Simulation summary

compound; case; method; remark; result
surface-bound CHCHCHCHCH on silicon-terminated Mo₅Si₃(110); -; r2SCAN+rVV10//rev-vdW-DF2; the same calculation in rev-vdW-DF2 missed its lab check; reaction energy of formation from gaseous CH₄ and gaseous H₂ 5.56 eV
interstitial F in non-crystalline In-Zn oxide of metal ratio In:Zn = 1:2; site where it relaxes to a fluoride ion in the -1 charge state, d(F–Zn) = 1.98, 2.10, 2.24 Å, E_F = E_C, μ_F = ½E(F₂); r2SCAN meta-GGA; "a learned potential made the glass; not checked against measurements; one site in one model; includes a lasting rearrangement of the glass"; charged-state formation energy (q = -1) -2.54 eV
interstitial H near the interface of amorphous HfO2 on amorphous In3GaZn2O8; 3.0 Å into the amorphous In3GaZn2O8 from interface 1, bonded to 1 O at charge +1, bonded to 2 O at charge -1, Fermi level at the VBM of amorphous In3GaZn2O8, against H2 molecules; r2SCAN meta-GGA; "one site in one model; probably a metastable form; not checked against measurements"; ΔH_f (q = 0) 2.21 eV
SiBr2I adsorbed on Si-terminated hexagonal MoSi2(10-11); -; optB88-vdW//rev-vdW-DF2; "the same calculation in rev-vdW-DF2 missed its lab check; the surface itself rearranges; some starts fell apart, so it may be short-lived"; ΔE_f [HBr(g)/SiH₄(g)/HI(g)/H₂(g) reference] -3.48 eV
CH₃C(CH₂)NCCH adsorbed on the Co/Si-terminated CoSi(100) surface; -; optB88-vdW//rev-vdW-DF2; the same calculation in rev-vdW-DF2 missed its lab check; formation energy E_f with respect to gaseous CH₄, NH₃ and H₂ 5.38 eV
NH adsorbed on Ru(0001) precovered with 5.9 NH per nm²; 1.02 nm² cell; optB88-vdW//rev-vdW-DF2; the same calculation in rev-vdW-DF2 missed its lab check on clean surfaces; "reaction energy of formation from gaseous NH₃ and gaseous H₂ -0.35 eV; change in E_ads with respect to the pristine surface (positive = less strongly bound) 0.45 eV"
CHCC adsorbed on the Co/Si-terminated CoSi₂(110) surface; -; RPBE//rev-vdW-DF2; the same calculation in rev-vdW-DF2 missed its lab check; reaction energy of formation from gaseous CH₄ and gaseous H₂ 5.31 eV
CCHCHCCCO(ads) on Mo(111); -; optB88-vdW//rev-vdW-DF2; the same calculation in rev-vdW-DF2 missed its lab check; formation energy E_f with respect to gaseous CH₄, H₂O and H₂ 5.39 eV
Ti(NH2)CpCl adsorbed on N/Ti-terminated TiN(100); -; RPBE//rev-vdW-DF2; the same calculation in rev-vdW-DF2 missed its lab check; ΔE_f (vs. Ti(s), CH₄(g), HCl(g), NH₃(g), H₂(g)) 3.23 eV
H interstitial near the interfaces of HfO₂ on SiO₂ on Si(001); 0.2 Å into the Si from interface 1, the upper (001) face of Si against SiO2, bonded to 2 Si at charge +1, bonded to 1 Si at charge -1, Fermi level at the VBM of Si, against H2 molecules; r2SCAN meta-GGA; "one site in one model; not checked against measurements"; "ΔH_f (q = +1) 0.41 eV; ΔH_f (q = 0) 0.86 eV; ΔH_f (q = -1) 1.54 eV"
SiHCl2 adsorbed on Si-terminated C54-TiSi2(111) precovered with 4.4 CH3CH(CH3)O per nm²; 1.36 nm² cell; RPBE//rev-vdW-DF2; "the same calculation in rev-vdW-DF2 missed its lab check on clean surfaces; the surface itself rearranges; the layer rearranges into a higher form than its reference, and a lower one may exist; an adsorbed state may be short-lived; the layer has a lower arrangement that the search missed; the search may have missed a lower arrangement of the layer"; "formation energy E_f with respect to gaseous HCl, SiH₄ and H₂ 0.48 eV; change in E_ads with respect to the pristine surface (positive = less strongly bound) 1.86 eV"
cyclic fragment cyclo[C(CH₂)CCHCHCH] on the Si-terminated PtSi(011) slab (cell axes b < a < c); -; RPBE//rev-vdW-DF2; the same calculation in rev-vdW-DF2 missed its lab check; reaction energy of formation from gaseous CH₄ and gaseous H₂ 7.71 eV